First-principles data

Task: estimate the Stillinger-Weber (force field) result for ordered Hg0.5Cd0.5Se0.5Te0.5 (Fmm2).
Answer: Voigt–Reuss–Hill shear modulus 20.08 GPa, Hill-averaged Young's modulus 52.74 GPa, highest phonon frequency at q = 0 for the cell used in the calculation 232.1 cm⁻¹, energy relative to the P-4m2 ordering -1.967 meV/atom, isotropic Poisson ratio (VRH) 0.313 and aggregate compressional wave velocity V_P 3.246 km/s

Q: What does PET-OMat-S (machine-learned potential) give for zinc diphosphate (P21/c)?
A: The Voigt–Reuss–Hill shear modulus is 37.13 GPa, the Hill-averaged Young's modulus is 94.85 GPa, the isotropic Poisson ratio (VRH) is 0.277, the aggregate compressional wave velocity V_P is 5.531 km/s, the polycrystalline transverse sound velocity is 3.071 km/s and the θ_D from elastic constants is 448.8 K.

Q: What does GFN1-xTB (tight binding) give for B4NP2As (Pmm2)?
A: The Voigt–Reuss–Hill shear modulus is 132.8 GPa, the Hill-averaged Young's modulus is 321.2 GPa, the isotropic Poisson ratio (VRH) is 0.209, the Vickers hardness H_V from an empirical formula is 20.06 GPa, the aggregate compressional wave velocity V_P is 9.795 km/s and the polycrystalline transverse sound velocity is 5.941 km/s.

Q: What does DFT (PBEsol) give for LaPbNaBr6 (P3)?
A: The Voigt–Reuss–Hill shear modulus is 15.26 GPa, the Hill-averaged Young's modulus is 40.02 GPa, the elastic stiffness constant C11 is 51.50 GPa, the elastic stiffness constant C12 is 23.54 GPa and the elastic stiffness constant C13 is 29.74 GPa.

Task: estimate the SevenNet-l3i5 (machine-learned potential) result for Al5CuNi2 (Imm2).
Answer: Voigt–Reuss–Hill shear modulus 31.06 GPa, Hill-averaged Young's modulus 85.66 GPa, isotropic Poisson ratio (VRH) 0.379, aggregate compressional wave velocity V_P 5.697 km/s, polycrystalline transverse sound velocity 2.517 km/s and θ_D from elastic constants 356.4 K

Q: What does DFT-LDA give for thallium(I) hexafluoroantimonate (R-3m) (started as R-3m)?
A: The Voigt–Reuss–Hill shear modulus is 11.17 GPa, the Hill-averaged Young's modulus is 30.41 GPa, the elastic stiffness constant C11 is 65.79 GPa, the elastic stiffness constant C12 is 30.53 GPa and the elastic stiffness constant C13 is 17.47 GPa.

Q: What does PET-OMat-S (machine-learned potential) give for Zn3Ni6V2Ta (Cmmm)?
A: The Voigt–Reuss–Hill shear modulus is 73.48 GPa, the Hill-averaged Young's modulus is 193.3 GPa, the isotropic Poisson ratio (VRH) is 0.316, the aggregate compressional wave velocity V_P is 5.418 km/s, the polycrystalline transverse sound velocity is 2.813 km/s and the θ_D from elastic constants is 405.1 K.

Q: What does PET-OMAD-S (machine-learned potential) give for MoSrBa2O6 (Fm-3m)?
A: The Voigt–Reuss–Hill shear modulus is 31.26 GPa, the Hill-averaged Young's modulus is 85.73 GPa, the elastic stiffness constant C11 is 235.3 GPa, the elastic stiffness constant C12 is 48.77 GPa, the elastic stiffness constant C44 is 11.80 GPa and the isotropic Poisson ratio (VRH) is 0.371.

Task: estimate the PET-OMat-S (machine-learned potential) result for Ti2NbWC3 (Cm).
Answer: Voigt–Reuss–Hill shear modulus 126.3 GPa, Hill-averaged Young's modulus 319.7 GPa, isotropic Poisson ratio (VRH) 0.266, aggregate compressional wave velocity V_P 6.935 km/s, polycrystalline transverse sound velocity 3.917 km/s and θ_D from elastic constants 570.2 K

Q: What does SevenNet-l3i5 (machine-learned potential) give for Zn2Ge2PAs3 (C2)?
A: The Voigt–Reuss–Hill shear modulus is 23.90 GPa, the Hill-averaged Young's modulus is 63.93 GPa, the isotropic Poisson ratio (VRH) is 0.337, the aggregate compressional wave velocity V_P is 4.477 km/s, the polycrystalline transverse sound velocity is 2.219 km/s and the θ_D from elastic constants is 261.7 K.

Q: What does SevenNet-0 (machine-learned potential) give for V3RhGaTe8 (R3m)?
A: The Voigt–Reuss–Hill shear modulus is 11.00 GPa, the Hill-averaged Young's modulus is 28.69 GPa, the elastic stiffness constant C11 is 38.17 GPa, the elastic stiffness constant C12 is 12.35 GPa, the elastic stiffness constant C13 is 18.11 GPa and the elastic stiffness constant C33 is 49.43 GPa.

Task: estimate the MACE-MPA-0 (machine-learned potential) result for hcp elemental tin.
Answer: Voigt–Reuss–Hill shear modulus 4.66 GPa, Hill-averaged Young's modulus 13.53 GPa, total energy with respect to the I4/mmm structure -4.46 meV/atom, isotropic Poisson ratio (VRH) 0.452, aggregate compressional wave velocity V_P 2.732 km/s and polycrystalline transverse sound velocity 0.806 km/s
As measured, Sn (I41/amd) has a Young's modulus of 50 GPa (293 K, annealed), a Poisson's ratio of 0.33 (293 K, annealed), a longitudinal speed of sound of 3.32 km/s (293 K, isotropic solid) and a transverse speed of sound of 1.61 km/s. As measured, Sn (tetragonal, I41/amd) has a shear modulus of 18.4 GPa.